First-principles data

| formula | space group | case | method | computed energy gap [eV] |
|---|---|---|---|---|
| GePt4Y | - | (001)-cut slab, thickness t ≈ 14 Å (ordered-cell indices) | HISS | 0.00 |
| AsAuCa2O6 | C2/m, #12 | - | HSE06 | 3.59 |